Simulation summary

a-HfO<sub>2</sub> (6.7 OH/nm²), band of the antisymmetric Hf-O stretch of OH bonded to two Hf (one mode per cell) at the reacting site after the step O-H* + HfCl4 → O-HfCl3* + HCl, computational cell 1.2 nm² in area
functional: rev-vdW-DF2
remark: not checked against measurements; one small patch, and a learned potential made the glass; the product may have lower forms
IR intensity per cell from the dynamic dipole normal to the surface: 39 km/mol

transition state in the aqueous cleavage of the Zr-O bond of Zr(OSiH3)2(OH)-OSiH3 (a cluster model of a silicate of Zr) by water, 3 further explicit waters, in pure water, hydrolysis; at this point: Zr-O breaks
functional: B3LYP-D4/C-PCM
d(Zr–O) for the bond to the leaving group: 3.430 Å
imaginary frequency magnitude: 58 1/cm

monoclinic gallium sesquioxide, substitutional Zn on the Ga site complexed with substitutional Zn on the Ga site, charge -1, spin 1/2, on the Ga site with 4 O at a mean 1.84 Å and the Ga site with 4 O at a mean 1.84 Å, about Cs symmetry, nucleus: Ga with 6 O at 1.89 to 2.11 Å, 3.54 Å from the atom with the most spin
functional: r2SCAN on HSE06 geometries
⁶⁹Ga quadrupolar coupling constant C<sub>Q</sub>: -17.7 MHz
site spin magnetisation (Voronoi-cell integration): -0.001 electrons

hydroxylated (111) surface of bixbyite-type In<sub>2</sub>O<sub>3</sub> with a bridging OH coverage of 3.4 nm⁻², surface In atom (bonded to 5 O; 1.3 Å below the adsorbate-free surface's top heavy atom) beside reacted SiMe3Cl (split into C3H9Si (on O) and Cl (on In)), at a coverage of 0.56/nm²
functional: HSE06 ΔSCF on r2SCAN+rVV10 geometries
remark: its lab check passed, but had no case like this; other products may be lower
binding energy offset of the indium 3d5/2 photoemission peak from the substrate's own peak: 0.27 eV

amorphous In-Ga-Zn oxide (In:Ga:Zn = 4:1:1), O atom (bonded to 3 In and 1 Zn; 3.53 Å from the defect) at interstitial H (charge -1; as H on metal; nearest metals Zn at 1.6 Å, In at 1.9 Å, Ga at 2.8 Å, In at 2.9 Å and Ga at 3.0 Å)
functional: DFT-r2SCAN
remark: not checked against measurements; a learned potential made the glass; usually not the lowest form at this charge; includes a lasting rearrangement of the glass; without the cell's charged background, about 0.2 eV higher per unit of positive charge; with the core hole its sign may differ
ΔE<sub>B</sub>(O 1s, initial state) with respect to the pristine-film O average: 0.31 eV
initial-state oxygen 1s core-electron binding energy minus that of the same atom without the defect: 0.11 eV

α-quartz silicon(IV) oxide [P3<sub>2</sub>21, #154], substitutional S on the O site complexed with substitutional Zr on the Si site, charge +3, spin 1/2, about C1 symmetry, nucleus: S with 1 O at 1.58 Å and 1 Si at 2.34 Å, part of the defect and with the most spin
functional: DD-PBE0 on HSE06 geometries
remark: the isotropic part lacks core polarization
isotropic ³³S hyperfine constant: 49.3 MHz
³³S anisotropic hf interaction constant b (A<sub>parallel</sub> = a<sub>iso</sub> + 2b): 83.6 MHz

gallium mononitride, substitutional Mg on the Ga site complexed with substitutional Zn on the Ga site, charge -1, spin 1/2, about C1 symmetry, nucleus: Ga with 4 N at 1.92 to 1.95 Å, 1.92 Å from the atom with the most spin, mean of 2 alike
functional: PBEsol on HSE06 geometries
remark: the sign means little, as η is near 1
⁶⁹Ga quadrupolar coupling constant C<sub>Q</sub>: 4.72 MHz

gas-phase oxidative addition Ru(PhEt) + CH4 → RuH(PhEt)(CH3), PhEt: ethylbenzene
functional: ωB97X-V
net charge on the Ru atom in reactant 1 by Hirshfeld partitioning: 0.20 e